Computed values

* tantalum tungsten nitride TaW2N3 (R32): LDA formation energy -0.88 eV atom⁻¹
* Mg1 S4 Se1 Zn4 (R3m): r2SCAN formation energy -1.06 eV atom⁻¹